monoclinic ZrO2 in P21/c, No. 14, Si substituting for Zr, charge +1, spin 1/2, about C1 symmetry, nucleus: Zr with 7 O at 2.03 to 2.29 Å, 2.12 Å from the atom with the most spin by r2SCAN on HSE06 geometries -> quadrupolar coupling constant of ⁹¹Zr -20.4 MHz, ∫(ρ↑ − ρ↓) dV over the atom's Voronoi cell -0.009 electrons